Simulation summary

formula  space group  system  functional  remark  result
atokite (Pd3Sn)  -  As substitutional on Sn (As_Sn), site fraction 1/8  LDA  doubtful: it includes the strain energy of another functional's geometry  energy of substitution 1.31 eV
TaSnPtS6  -  neutral S-site vacancy (V_S) (next to 1 Ta) in a sheet, 27-atom supercell, referenced to the pure elements  rev-vdW-DF2  doubtful: it includes the strain energy of another functional's geometry  E_f 1.40 eV
ReTe2  -  neutral Te-site vacancy (V_Te) (site 2 of 4) in a sheet, 36 atoms/cell  HSE06  -  calculated widest DOS gap near the Fermi level EF 0.825 eV; calculated E_LUMO − E_HOMO 0.825 eV
ordered Sn0.375Si0.125Ge0.5C  Fmm2, No. 42  -  HSE06  -  calculated band gap Eg 2.20 eV
ordered In0.25Ga0.75P0.5As0.5(010) slab  Cm, No. 8  10.0-Å-thick slab  BLYP+D3  doubtful: it includes the strain energy of another functional's geometry  surface energy γ 0.84 J m-2
YMo6Se8  R-3  neutral Y interstitial, 30-atom cell  HSE06  -  near-Fermi-level density of states (DOS, window half-width ≈ 0.4 eV) 0.150 states/eV per atom
CsNa2Bi  P-3m1, No. 164  -  HSE06  -  calculated direct band gap 0.450 eV
Ba3ScO  Pm-3m, No. 221  -  PBEsol  -  near-Fermi-level density of states (DOS, window half-width ≈ 0.4 eV) 1.528 states/eV per atom; Voigt–Reuss–Hill shear modulus 15.80 GPa; Hill-averaged Young's modulus 40.26 GPa; elastic modulus C11 43.63 GPa; elastic modulus C12 22.73 GPa; elastic modulus C44 20.85 GPa
Zr8In4Al3Ga  I4/mmm  -  r²SCAN  -  atomic volume 20.5 Å^3/atom
Pt3Ga  -  (101) film, about 9 Å thick, with Co for the outermost Pt  r²SCAN  -  near-Fermi-level density of states (DOS, window half-width ≈ 0.2 eV) 0.571 states/eV per atom; spin polarization ratio near the Fermi energy -38.60 %; maximum spin magnetic moment on a single atom 2.034 μ_B
MnCo2Ga8(110) slab  Cmmm, No. 65  19.2-Å-thick slab  HSE06  -  near-Fermi-level density of states (DOS, window half-width ≈ 0.2 eV) 0.307 states/eV per atom; spin polarization ratio near the Fermi energy 16.65 %; maximum spin magnetic moment on a single atom 3.371 μ_B
4H-SiC  P63mc  Re substituting for Si (site 1 of 2), 1 in 16  r²SCAN  -  energy of substitution 4.95 eV
Rh3Ga  Pm-3m  (111) surface, 13.1 Å film  r²SCAN  -  WF 4.96 eV
YScIr  Pnma, No. 62  -  PBEsol  -  Debye characteristic temperature from elastic data 174.9 K
Sr3Pd3Si  P-1  neutral Si vacancy, 28-atom cell  r2SCAN+D3(BJ)-ATM  doubtful: the average over energy may be far from the value at the Fermi level itself, and can even change the other way  near-Fermi-level density of states (DOS, window half-width ≈ 0.4 eV) 0.439 states/eV per atom
Cs2PbF2Cl2(100) slab  I4/mmm, No. 139  9.7-Å-thick slab  r2SCAN+SOC  -  ionization potential (IP) 5.59 eV
TiV2Sn  P42/mmc, No. 131  neutral Sn-on-Ti antisite (Sn_Ti), 32-atom supercell, referenced to the pure elements  PET-OMAD-S (machine-learned potential)  -  E_f 1.30 eV
ordered ZnS0.4Se0.2Te0.4(100) slab  I-4m2, No. 119  4.0-Å-thick slab  HSE06  -  surface energy γ 0.25 J m-2
ilmenite-type ZnSnO3  -  Ca substitutional on Zn (Ca_Zn), site fraction 1/8  PBEsol  -  energy of substitution -3.47 eV
MoMn2Si  C2/m  -  HSE06  -  B0 285 GPa
Sc2CoGa(110) slab  Fm-3m, No. 225  6.8-Å-thick slab  HSE06  not the ground state; doubtful  WF 4.02 eV
Li7TaO6  R3, No. 146  Se substitutional on O (Se_O) (6-fold site), site fraction 1/24  MACE-MPA-0 (machine-learned potential)  -  energy of substitution 4.67 eV
Sc4PtPd2Zn  R-3m, No. 166  Ta substitutional on Sc (Ta_Sc) (14-fold site), site fraction 1/16  PBEsol  -  near-Fermi-level density of states (DOS, window half-width ≈ 0.4 eV) 0.771 states/eV per atom
BaCuBi  P-6m2, No. 187  Cd substitutional on Cu (Cd_Cu), site fraction 1/8  mBEEF  -  near-Fermi-level density of states (DOS, window half-width ≈ 0.4 eV) 0.342 states/eV per atom
M-GdTaO4  -  K substitutional on Ta (K_Ta), site fraction 1/8  PBEsol  -  unit-cell edge length a 7.125 angstrom; unit cell dimension b 11.13 angstrom; lattice parameter c 5.051 angstrom; mean dopant-site bond length (CN = 4) 2.447 angstrom; volume change per atom 1.887 %
ordered Cd0.25Hg0.75S0.25Te0.75  R3m, No. 160  In substitutional on Cd (In_Cd), site fraction 1/4  HSE06  doubtful: it includes the strain energy of another functional's geometry  energy of substitution 0.68 eV
CsB3H3  Fm-3m, No. 225  -  RS-DDH  -  calculated widest DOS gap near the Fermi level EF 6.627 eV; calculated E_LUMO − E_HOMO 6.627 eV
GaGeS3  P-31m, No. 162  -  r2SCAN+D3(BJ)  -  E_form -0.55 eV atom⁻¹
RhGe4  P3121  -  r2SCAN+rVV10  -  E_form -0.15 eV atom⁻¹
MoCo3Ni4(100) slab  I4/mmm, No. 139  6.9-Å-thick slab  r²SCAN  -  WF 4.64 eV
VTa2NbC4  I-4m2, No. 119  neutral vanadium-on-Ta antisite (site 1 of 2), 32 atoms/cell  PBEsol  -  near-Fermi-level density of states (DOS, window half-width ≈ 0.4 eV) 0.429 states/eV per atom
AsSe2  C2/m, No. 12  freestanding sheet, 3-layer-thick film  LDA  -  calculated direct band gap 1.006 eV